Pd (palladium) ([110]–[001] shear strain: +2.25%) was studied in r²SCAN, where its total EPC strength λ equals 0.402 and its electronic mean free path at T = 300 K equals 7.839 nm.

Within r²SCAN, Mg2Cd in Fm-3m, #225 is found to have a total EPC strength λ of 0.351 and an electronic mean free path at T = 300 K of 16.25 nm.

Within GGA-PBEsol, AuCu3-type LuPt3 is found to have a total EPC strength λ of 0.279 and an electronic mean free path at T = 300 K of 10.38 nm.

Within r²SCAN, fcc calcium (ε_biax = -4.5% in the (001) plane, all other strains zero) (remark: doubtful) is found to have a total EPC strength λ of 0.144.